[transition-state theory on RPBE with r2SCAN+rVV10's prefactor] single Ru atom adsorbed on the Pt(111) surface at 1/4 ML C coverage (remark: not checked against measurements; the added element's arrangement is assumed): rate per path of hopping in the easiest direction (25 °C) = 1.4e-06 s⁻¹, rate per path of hopping in the easiest direction (100 °C) = 0.0082 s⁻¹, rate per path of hopping in the easiest direction (250 °C) = 160 s⁻¹, rate per path of hopping in the easiest direction (400 °C) = 37000 s⁻¹
[transition-state theory on PBEsol with r2SCAN+rVV10's prefactor] vanadium adatom on tantalum (110) (remark: the same calculation in r2SCAN+rVV10 missed its lab check on barriers): rate per path of hopping in the easiest direction (25 °C) = 920000 s⁻¹, rate per path of hopping in the easiest direction (100 °C) = 1.8e+07 s⁻¹, rate per path of hopping in the easiest direction (250 °C) = 5e+08 s⁻¹, rate per path of hopping in the easiest direction (400 °C) = 3.2e+09 s⁻¹
[transition-state theory on r2SCAN+rVV10] isolated Ni adatom on Ru(0001) under 1.5% biaxial tensile strain (remark: not checked against measurements): rate per path of hopping in the easiest direction (25 °C) = 2.8e+07 s⁻¹, rate per path of hopping in the easiest direction (100 °C) = 3e+08 s⁻¹, rate per path of hopping in the easiest direction (250 °C) = 4.5e+09 s⁻¹, rate per path of hopping in the easiest direction (400 °C) = 2e+10 s⁻¹
[transition-state theory on PBEsol] single Co adatom on Cu(111) with Ru in a quarter of its top layer (remark: not checked against measurements; the added element's arrangement is assumed): rate per path of hopping in the easiest direction (25 °C) = 42 s⁻¹, rate per path of hopping in the easiest direction (100 °C) = 6200 s⁻¹, rate per path of hopping in the easiest direction (250 °C) = 1.8e+06 s⁻¹, rate per path of hopping in the easiest direction (400 °C) = 4.2e+07 s⁻¹
[transition-state theory on r2SCAN+rVV10 with RPBE's prefactor] a single Si adatom on Ni(111) (remark: this method missed its lab check on barriers): rate per path of hopping in the easiest direction (25 °C) = 3e+10 s⁻¹, rate per path of hopping in the easiest direction (100 °C) = 7.9e+10 s⁻¹
[transition-state theory on RPBE with PBEsol's prefactor] one adsorbed Sb atom on an Pd(111) substrate (remark: the same calculation in r2SCAN+rVV10 missed its lab check on barriers; the slab's magnetism may be an artefact; only a scale, as the barrier is under 3 kT): rate per path of hopping in the easiest direction (250 °C) = 1.6e+11 s⁻¹, rate per path of hopping in the easiest direction (400 °C) = 2.8e+11 s⁻¹
[transition-state theory on rev-vdW-DF2 with r2SCAN+rVV10's prefactor] V/Si(100)-p(2×2) (single adatom, clean surface with buckled dimers) (remark: the same calculation in r2SCAN+rVV10 missed its lab check on barriers; the adatom is metastable, as it's lower once it enters or rearranges the surface; it lies within the top layers, so is no ordinary adatom; assumes that the spin changes freely along the path; functionals disagree on its spin): rate per path of hopping in the easiest direction (25 °C) = 3.2e-11 s⁻¹, rate per path of hopping in the easiest direction (100 °C) = 1.8e-06 s⁻¹, rate per path of hopping in the easiest direction (250 °C) = 0.48 s⁻¹, rate per path of hopping in the easiest direction (400 °C) = 480 s⁻¹
[transition-state theory on PBEsol] a single Ni adatom on Ir(110) (remark: the same calculation in r2SCAN+rVV10 missed its lab check on barriers): rate per path of hopping in the easiest direction (25 °C) = 0.36 s⁻¹, rate per path of hopping in the easiest direction (100 °C) = 130 s⁻¹, rate per path of hopping in the easiest direction (250 °C) = 110000 s⁻¹, rate per path of hopping in the easiest direction (400 °C) = 4.4e+06 s⁻¹
[transition-state theory on PBEsol] one adsorbed N atom on an Rh(110) substrate (remark: the same calculation in r2SCAN+rVV10 missed its lab check on barriers): rate per path of hopping in the easiest direction (25 °C) = 11000 s⁻¹, rate per path of hopping in the easiest direction (100 °C) = 720000 s⁻¹, rate per path of hopping in the easiest direction (250 °C) = 8.7e+07 s⁻¹, rate per path of hopping in the easiest direction (400 °C) = 1.2e+09 s⁻¹
[transition-state theory on r2SCAN+rVV10] one Pd adatom on a diamond(111) surface whose top C atoms each carry one H (remark: this method missed its lab check on barriers; only a scale, as the barrier is under 3 kT): rate per path of hopping in the easiest direction (25 °C) = 1.4e+11 s⁻¹, rate per path of hopping in the easiest direction (100 °C) = 2e+11 s⁻¹, rate per path of hopping in the easiest direction (250 °C) = 3.2e+11 s⁻¹, rate per path of hopping in the easiest direction (400 °C) = 4.1e+11 s⁻¹
[transition-state theory on HSE06//r2SCAN+rVV10 with r2SCAN+rVV10's prefactor] individual rhodium adatom on the surface of monolayer 1T-SnS2 (remark: the same calculation in r2SCAN+rVV10 missed its lab check on barriers): rate per path of hopping in the easiest direction (25 °C) = 1e-15 s⁻¹, rate per path of hopping in the easiest direction (100 °C) = 4.1e-10 s⁻¹, rate per path of hopping in the easiest direction (250 °C) = 0.0010 s⁻¹, rate per path of hopping in the easiest direction (400 °C) = 3.5 s⁻¹